crystal & symmetry & functional & result \\
\hline
CsAl(NH2)4 & P4/n & r2SCAN+rVV10 & Al quadrupolar coupling constant C$_{Q}$ (absolute value) 3.15 MHz; highest NQR transition frequency for Al 0.946 MHz; principal component of the electric field gradient at the nitrogen site -6.97 ×10²¹ V/m²; EFG asymmetry (N) 0.74; N quadrupolar coupling constant C$_{Q}$ (absolute value) 3.45 MHz; highest NQR transition frequency for N 3.22 MHz \\
K$_{2}$NaGaP$_{2}$ & Ibam & r2SCAN+rVV10 & principal component of the electric field gradient at the potassium site -1.70 ×10²¹ V/m²; EFG asymmetry (K) 0.13; K quadrupolar coupling constant C$_{Q}$ (absolute value) 2.48 MHz; highest NQR transition frequency for K 1.24 MHz; principal component of the electric field gradient at the sodium site 1.22 ×10²¹ V/m²; EFG asymmetry (Na) 0.37 \\